Mg_Ti in TiSi(210) (Si/Ti-terminated, site depth 5.1 Å) (in the b < c < a setting) was studied in rev-vdW-DF2, where its Mg z-coordinate relative to the top atoms of the clean slab (positive towards vacuum) equals -5.12 Å, its off-site displacement of Mg equals 0.06 Å, its shortest d(Mg–Si) equals 2.57 Å, its Mg Bader charge equals 1.53 e and its maximum relaxation distance of any host atom equals 0.10 Å.